Calculated properties

Compound  Symmetry  Method  Computed E<sub>gap</sub> [eV]
Cd<sub>6</sub>SeS<sub>3</sub>Te<sub>2</sub>  C2  HSE06  1.39